Simulation summary

| Formula | Symmetry | Case | Method | Remark | Result |
|---|---|---|---|---|---|
| amorphous In-Ga oxide (In:Ga = 1:2) | - | O atom (bonded to 3 Ga; 2.59 Å from the defect) at an O vacancy with one H 3.4 Å away (charge +1; as H on metal; the missing O was bonded to 1 In and 3 Ga; the metals nearest to the vacant site are Ga at 1.8 Å, Ga at 2.0 Å, Ga at 2.2 Å, In at 2.7 Å and Ga at 3.3 Å) | HSE06 on r2SCAN geometries | such values missed their lab check; a learned potential made the glass; the sign means little, as η is near 1 | ¹⁷O quadrupolar coupling constant C_Q -4.49 MHz |
| single Ag adatom on a pseudomorphic Ag bilayer on the Mo(110) surface | - | - | r2SCAN+rVV10 | probably depends on the cell's size; the added element's arrangement is assumed | shortest distance to an Ag atom at the transition state of the lowest-barrier hop 2.66 Å; transition-state height above the clean surface's topmost atom, for the lowest-barrier hop 2.19 Å; Bader partial charge at the lowest-barrier hop's transition state 0.01 e; absolute value of the Hirshfeld-projected spin moment on the adatom, easiest-hop TS 0.00 μ_B |
| amorphous multicomponent oxide with In, Ga and Zn cations in a mole ratio of 1:4:1 | - | O atom (bonded to 3 Ga; 2.85 Å from the defect) at an O vacancy (charge 0; the missing O was bonded to 1 In and 2 Ga; nearest metals Ga at 1.3 Å, In at 1.9 Å, Ga at 2.0 Å, Zn at 3.3 Å and Ga at 3.4 Å) | r²SCAN | such values missed their lab check; a learned potential made the glass | ¹⁷O quadrupolar coupling constant C_Q 5.80 MHz; electric-field-gradient (EFG) asymmetry η 0.35 |
| Zn4SeS3 | P-43m | substitutional bismuth on the zinc site, an ordered alloy | DD-RSH-CAM | - | highest stable defect charge state 2 e; lowest stable charge state -1 e |
| intermediate of the gas-phase ligand exchange Sc(Me-amd)Cp2 + AlCl3 → ScCp2Cl + Al(Me-amd)Cl2 | - | singlet, with both the old and the new bonds; Me-amd: N,N'-dimethylacetamidinate | r2SCAN-D4//ωB97X-D3(BJ) | not checked against measurements | H_rel (298 K, separated reactants as zero) -172.9 kJ mol⁻¹ |
| the reaction AlCl2I* → AlClI* + Cl* on Al-terminated NiAl(100) | - | - | optB88-vdW//rev-vdW-DF2 | the same calculation in rev-vdW-DF2 missed its lab check | energy barrier for the surface reaction from the adsorbed initial state 0.27 eV; transition-state energy relative to the gas-phase reactant -2.70 eV |
| silicon carbide | P6_3mc | C recoil, 4H polytype, on one of the polytype's inequivalent sites, bonded to 4 Si, 192-atom cell at 0 K, kicked along [-1 0.52 0.48 0.73], 45° from pointing at a bonded neighbour, on a line that passes 0.9 Å from the Si atom 4.3 Å ahead | r2SCAN molecular dynamics | - | peak displacement of the struck atom (29.7 eV recoil) 4.90 Å |
| zirconium disilicide | Cmcm | free-standing (110) nanofilm (thickness 1.19 nm), 20 atomic layers, both faces Si-terminated and cut 0.37 Å above the next Si layer | PBEsol on rescaled r2SCAN geometries | not checked against measurements | excess energy with respect to bulk at 0 K with diamond-cubic silicon as the reference for surplus atoms 0.307 eV per atom; nominal-area surface energy γ (0 K, excess atoms at the chemical potential of bulk Si in the diamond structure) 1.78 J m⁻² |